Relaxed structures from a DFT study of interstitial F in BiSbTe3 (P2/m)

They can include metastable forms and reference structures, such as a clean host or a free molecule. Learned potentials proposed many of the starting structures, and made any amorphous part.

A periodic cell (Bi10FSb10Te30, charge -1), relaxed in DD-RSH-CAM:
51
Lattice="-7.5259 8.6777 0.0044 5.0161 4.3389 10.3884 2.5098 8.6777 -10.3928" pbc="T T T"
Sb 1.226 10.834 -8.399
Bi -2.514 13.083 -8.368
Te 0.044 8.647 -6.708
Te 0.078 12.995 -6.72
Te 3.495 10.844 -6.564
Te -3.796 15.23 -6.644
Te -1.221 15.189 -3.753
Te -1.196 6.464 -3.737
Te -1.196 10.849 -3.749
Te -5.117 13.045 -3.673
Te 2.397 8.668 -3.643
Te 2.421 13.031 -3.637
Sb 1.217 6.489 -1.956
Bi -2.518 8.668 -2.03
Sb -6.253 10.828 -2.004
Sb 1.222 10.84 -1.955
Bi -2.509 12.993 -2.028
Bi 5.062 13.02 -1.991
Sb 1.222 15.154 -1.967
Bi -2.503 17.317 -2.005
Te -3.778 10.832 -0.158
Te 0.061 4.252 0.012
Te -3.755 6.56 0.024
Te -7.478 8.69 0.028
Te -0.025 8.698 0.034
Te 3.758 10.841 0.011
Te -0.042 12.989 0.02
Te -3.774 15.144 0.046
Te 3.71 15.186 -0.005
Te 0.021 17.418 -0.031
Sb -1.181 6.45 1.968
Bi 2.489 8.675 2.009
Sb 6.316 10.893 1.985
Bi 2.463 13.021 2.016
Sb -1.204 15.269 1.999
Bi 2.566 4.237 2.175
Bi -4.931 8.829 2.181
Sb -1.362 10.857 2.17
F -3.732 10.847 2.918
Te 1.239 6.474 3.74
Te -2.297 8.444 3.745
Te 5.117 8.686 3.667
Te 1.192 10.84 3.743
Te -2.323 13.229 3.746
Te 1.239 15.229 3.742
Te 3.77 6.503 6.65
Te -3.728 10.837 6.67
Te -0.066 13.015 6.68
Te -0.069 8.678 6.761
Bi 2.542 8.67 8.417
Sb -1.262 10.835 8.408
